Calculations on a Si atom (in Br2Si; bonded to 2 Br, and to 2 Si and 2 Ti of the surface) of reacted SiBr4 (split into Br2Si (on Si and Ti) and 2 × Br (on Ti)) on bare C54-TiSi2(001) (coverage 0.64 per nm²) with r2SCAN+rVV10 (remark: the thin slab distorts; the surface is metastable, as it has a lower form; other products may be lower) yield a bond length Si-Br of 2.34 Å, a shortest bond length Si-Si (to the surface) of 2.23 Å, a longest bond length Si-Si (to the surface) of 2.24 Å, a shortest bond length Si-Ti (to the surface) of 2.79 Å, a longest bond length Si-Ti (to the surface) of 2.80 Å and a height above the adsorbate-free surface's top heavy atom of 1.4 Å.